Simulation summary

## Si–O scission (cluster: Si(CH₃)(OH)₂-OSiH₃, model for: low-k OSG, etchant: HF, solvent: water), 3 further explicit waters, etchant at 1 mol/L, associative path
PBE0-D3(BJ)/SMD//B3LYP-D4 results
remark: this method missed its lab check; in ωB97M-V/SMD it lies below a neighboring minimum, so is no barrier from that side
ΔG‡(TS2, H transfer) measured from the separated reactants at 25 °C: 58.4 kJ mol⁻¹
ΔG(separated reactants → Si-O cleavage TS3) at 25 °C: 49.7 kJ mol⁻¹

## bare amorphous InGaZnO4, surface Zn atom (bonded to H and 3 O; 1.1 Å below the adsorbate-free surface's top heavy atom) beside intact adsorbed SiH2I2, coverage 0.86 per nm²
HSE06 ΔSCF on r2SCAN+rVV10 geometries results
remark: its lab check passed, but had no case like this; one small patch, and a learned potential made the glass; at best metastable, as a reacted form is lower
Zn 2p3/2 CLS relative to the substrate component: 1.30 eV